DFT results

Within SevenNet-0 (machine-learned potential), Sr2Zn2BiAsF2 in Imma (remark: doubtful: the cell and its end members may not have kept one structure) is found to have a mixing energy relative to SrZnBiF and SrZnAsF in the P4/nmm structure of 17.21 meV atom⁻¹.